Calculated properties

DFT-r2SCAN run on trigonal SiO2 in P3_121, α-quartz structure, in uniaxial strain normal to (0001), lateral lattice held (remark: not checked against measurements; another distortion may set in much earlier) finished: ratio of the ideal strength to the longitudinal modulus = 0.584